Task: estimate the r2SCAN0 result for GaInSc2O6 in P-3m1, no. 164 ((0001) in-plane biaxial strain of +2%, no out-of-plane cell relaxation).
Answer: calculated band gap 4.47 eV